At the DD-PBE0 on HSE06 geometries level, Y on the Zr site paired with Y on the Zr site in zirconium orthosilicate (I41/amd, No. 141) (charge -1, spin 1/2, about Cs symmetry) shows a net spin on all the O atoms of 1.03 electrons, a net spin on all the Si atoms of -0.01 electrons, a net spin on all the Y atoms of -0.01 electrons and a net spin on all the Zr atoms of 0.00 electrons.

At the r2SCAN level, a free-standing 5.08 nm thick (110) film of IrAl (Pm-3m) (24 atomic layers) (remark: this method missed its lab check on elements' work functions) shows a work function of 5.10 eV.

At the harmonic transition-state theory on rev-vdW-DF2 level, CH3Cl_ads → CH3_ads + Cl_ads on aluminum-terminated NiAl(100) (remark: this method missed its lab check on barriers) shows a log10 of the forward rate constant in s⁻¹ (200 °C) of 11.5, a log10 of the forward rate constant in s⁻¹ (300 °C) of 11.9, a log10 of the forward rate constant in s⁻¹ (400 °C) of 12.1, a log10 of the backward rate constant in s⁻¹ (300 °C, per site at unit coverages) of -11.7 and a log10 of the reaction probability per collision from the gas (300 °C) of -0.1.

According to LAK on r2SCAN geometries, a Ga atom (bonded to 4 O; 3.98 Å from the defect) at an O vacancy (charge 0; the missing O was bonded to 3 Ga; nearest metals Ga at 1.6 Å, Ga at 1.8 Å, Ga at 2.1 Å, Ga at 3.1 Å and Ga at 3.3 Å) in amorphous Ga2O3 (remark: such values missed their lab check; a learned potential made the glass) has a quadrupole coupling C_Q of ⁷¹Ga of -17.0 MHz.

According to DD-RSH-CAM, Br on O's site in alpha-quartz GeO2 (P3121) (remark: a further charge may be stable; the carriers may be the host's own; a charge may not be stable; this method missed its lab check) has a highest stable charge of 3 e.

According to HSE06, Be on the Si site paired with vanadium on the Si site in 4H-carborundum (4H polytype, charge -2, spin 1/2, on the hexagonal site of Si and the quasi-cubic site of Si, about Cs symmetry, nucleus: Si with 4 C at 1.85 to 1.89 Å, 2.96 Å from the atom with the most spin, mean of 2 alike) (remark: the isotropic part lacks core polarization) has a principal ²⁹Si hyperfine value (smallest in size) of -25.0 MHz, a principal ²⁹Si hyperfine value (middle in size) of -25.5 MHz and a principal ²⁹Si hyperfine value (largest in size) of -29.8 MHz.

According to RPBE on r2SCAN geometries, Nb migration by the vacancy mechanism in MoSi2 (I4/mmm) (on Mo's site, paired with a vacancy of Mo) (remark: not checked against measurements; may not be converged with the cell's size; a structure wasn't relaxed in its final electronic state) has a solute-vacancy binding energy (positive if they attract) of 0.03 eV.

At the r2SCAN ΔSCF level, Zn on the Cu site paired with an O vacancy defect in cuprite (dicopper oxide) (charge +1, atom: O with 3 Cu at 1.86 to 1.87 Å and 1 Zn at 1.93 Å, 1.9 Å from the defect) (remark: such values missed their lab check) shows a core-level O 1s binding-energy shift (relative to the perfect crystal) of 0.41 eV, an initial-state part of the O 1s shift (relative to the perfect crystal) of 0.52 eV and a final-state (screening) part of the O 1s shift (relative to the perfect crystal) of -0.11 eV.

According to PBE0-D3(BJ)/SMD//B3LYP-D4, the aqueous oxidation of the Si-P bond of Si(OH)3-PH2 (a cluster model of phosphorus-doped silicon) by H2O2 (3 further explicit waters, etchant at 1 mol/L, multistep oxidation) (remark: this method missed its lab check; in ωB97M-V/SMD it lies below a neighboring minimum, so is no barrier from that side) has a Gibbs energy of the first transition state relative to the separated reactants (Si-O forms and H transfer, 25 °C) of 69.3 kJ/mol.

At the TASK level, N_i point defect near the SiO2-on-Si3N4 interface (1.1 Å into the amorphous SiO2 from interface 2, bonded to 1 N + 1 Si at charge +1, bonded to 3 Si at charge -3) (remark: one site in one model; its depth differs with its charge; the same calculation in HSE06 missed its lab check) shows an effective correlation energy U (charge 0) of -0.14 eV.

According to ωB97M-V/SMD//B3LYP-D4, the aqueous cleavage of the Zn-O bond of Zn(OH)(H2O)2-OIn(OH)2(H2O) (a cluster model of an oxide of In, Ga, Zn or Sn, such as IGZO or ITO) by H3PO4 (3 further explicit waters, etchant at 1 mol/L, a path on which the metal first binds the new group) (remark: this method missed its lab check; a lower path may exist; the metal has fewer neighbors than in many solids, so may react far more easily than its film; the metal may hold too few waters; ωB97M-V's barriers on metals are below measured ones; forms with a further bridge, which can be much lower, were left out) has a gas-phase electronic part of the Gibbs energy barrier at 25 °C of 59.4 kJ/mol, a continuum solvation part of the Gibbs energy barrier at 25 °C of -14.6 kJ/mol, a zero-point part of the Gibbs energy barrier at 25 °C of -10.4 kJ/mol, a thermal enthalpy part of the Gibbs energy barrier at 25 °C of 0.9 kJ/mol and an entropic (-TΔS) part of the Gibbs energy barrier at 25 °C of -2.6 kJ/mol.

At the ωB97X-D3(BJ) level, gaseous AlMe2(NC4H8)⁻ (doublet, anion of: dimethyl(pyrrolidino)aluminium) (remark: the ion is at best metastable) shows a Al-C distance (center to ligand) of 2.003 Å, a Al-N distance of 1.853 Å, a C-Al-C angle of 114 degrees and a C-Al-N angle of 109 degrees.